[DFT (PBEsol)] Sr₂NiReO₆ (Fm3̄m, #225) (remark: doubtful): magnetic moment per atom = 0.26 μB/atom
[DFT-LDA] Mo₆NiS₈ (R3̄, #148), at a pressure of 8 GPa: magnetic moment per atom = 0.00 μB/atom